| formula | symmetry | functional | result | expt. |
|---|---|---|---|---|
| 1T-cobalt ditelluride | - | r2SCAN | calculated density 7.50 g/cc; energy above the lowest-energy combination of other phases 16 meV/atom; atomisation energy per atom 3.24 eV atom⁻¹; total density of states (TDOS) at E$_F$ 0.46 per eV per atom | CoTe2 (marcasite, Pnnm): density 8 g/cm³ (from X-ray cell), cohesive energy 3.1 eV per atom (atomization enthalpy at 298 K, emf cell) |
| LiCl | F-43m | r2SCAN+rVV10 | calculated density 1.76 g/cc; energy above the lowest-energy combination of other phases 23 meV/atom; atomisation energy per atom 3.57 eV atom⁻¹ | LiCl (Fm-3m): density 2.068 g/cm³ (single crystal, 295 K); LiCl (NaCl structure, Fm-3m): cohesive energy 3.42 eV per atom |
| MgRhAl2 | P42/mnm | PBE | calculated density 4.18 g/cc; energy above the lowest-energy combination of other phases 56 meV/atom; atomisation energy per atom 4.07 eV atom⁻¹; total density of states (TDOS) at E$_F$ 0.50 per eV per atom | - |
| LiGeAsTe | Pca21 | r2SCAN | calculated density 4.43 g/cc; atomisation energy per atom 3.08 eV atom⁻¹ | - |
| CaMg$_2$Rh | Cmcm | r2SCAN | calculated density 3.58 g/cc; energy above the lowest-energy combination of other phases 15 meV/atom; atomisation energy per atom 3.11 eV atom⁻¹; total density of states (TDOS) at E$_F$ 0.42 per eV per atom | - |
| IrGaSi | F-43m | PBEsol | calculated density 10.03 g/cc; total density of states (TDOS) at E$_F$ 0.55 per eV per atom | - |
| Mo2BC | Cmcm | r2SCAN | calculated density 8.63 g/cc; energy above the lowest-energy combination of other phases 63 meV/atom; atomisation energy per atom 6.55 eV atom⁻¹; total density of states (TDOS) at E$_F$ 0.36 per eV per atom | density 8.74 g/cm³ (from unit cell) |
| Na$_2$CuAs | Cmcm | r2SCAN | calculated density 3.68 g/cc; energy above the lowest-energy combination of other phases -30 meV/atom | - |